Within DFT (r2SCAN), N in an interstitial site at the Σ5 (210)[001] symmetric tilt grain boundary of fcc Cu (nitrogen at an areal density of one atom per 0.14 nm² of interface, tensile loading normal to the interface at 0 K, no transverse strain allowed, 30-site bicrystal with a minimum width of 3.6 Å and interfaces 12 Å apart) (remark: not checked against measurements; a rearranged structure's, as it gave way in part first, so it may depend much on the loading steps; usually a few % past an instability) is found to have a highest normal stress reached in ideal tensile deformation of 17.1 GPa. An ordered substitutional alloy with Sc occupying 1/8 of the Ti sites in N1 Ti1 (space group Fm-3m, No. 225) (neutral Ti7ScN8 cell of symmetry Fm-3m, in tension along [100], other stresses relaxed) was studied in DFT (r2SCAN) (remark: not checked against measurements; earlier instabilities weren't tested; the pure host has one before its peak), where its ideal tensile strength (ITS, first local maximum in true stress) equals 33.1 GPa, its engineering tensile strain at peak stress equals 15 % and its relative change in ideal tensile strength (ITS) compared with the undoped material equals -2.7 %. Within RPBE, an ordered substitutional alloy with S occupying 1/8 of the P sites in In1 P1 (space group F-43m, No. 216) (electrically neutral F-43m cell of In8P7S, tensile test along [111], fully relaxed apart from the imposed strain) (remark: not checked against measurements; earlier instabilities weren't tested) is found to have an ideal tensile strength (ITS, first local maximum in true stress) of 6.81 GPa, an engineering tensile strain at peak stress of 11.2 % and a relative change in ideal tensile strength (ITS) compared with the undoped material of -26.7 %.